Ni2Si (space group Pnma), Si 2p core level, reference: silicon, in space group 227; r²SCAN; binding energy from the Fermi level: 99.49 eV; binding energy shift: 0.70 eV; initial state part of the shift: 0.92 eV; screening part of the shift: -0.21 eV
YPdSi (space group Pmmn, orthorhombic), Si 2p photoelectron line, reference: silicon, in space group 227; r²SCAN; binding energy from the Fermi level: 98.52 eV; binding energy shift: -0.27 eV; initial state part of the shift: 0.18 eV; screening part of the shift: -0.45 eV